Simulation summary

1. triclinic C16H12F2N2O (P-1): r2SCAN+rVV10 formation energy -0.2 eV per atom
2. BaSr4Pd2 (Ima2): r²SCAN formation energy -0.3 eV per atom
3. rhombohedral LaFeSi2 (R-3m): r²SCAN formation energy -0.5 eV per atom
4. rhombohedral Rh3IrB3 (R-3): r²SCAN formation energy -0.3 eV per atom
5. orthorhombic Ta3Ru (Immm): r²SCAN formation energy -0.3 eV per atom
6. monoclinic Mg4In2Ga5 (P2/m): r²SCAN formation energy -0.1 eV per atom
7. trigonal CoNi2Ga6 (P-3m1): r²SCAN formation energy -0.2 eV per atom
8. orthorhombic TiWSi (Pnma): r²SCAN formation energy -0.6 eV per atom